When AlCl3 adsorbed on a full inhibitor layer of aniline (bound by aniline → C6H6N* + ½ H2; 2.7 per nm²) on W(110) (clean surface) (A = 1.48 nm² per cell) is calculated with r2SCAN+rVV10, the d_min(Al_molecule–N_inhibitor) is 1.93 Å, the Al height of the precursor above the pristine layer's top heavy atom is -0.5 Å and the net Bader charge on the adsorbed molecule is -0.02 e.